Simulation summary

Task: estimate the r2SCAN-D4//ωB97X-D3(BJ) result for the gas-phase dissociative electron attachment e⁻ + W(vinyl)F5 → WF5 + C2H3⁻ (remark: not checked against measurements).
Answer: thermochemical threshold at 0 K 2.09 eV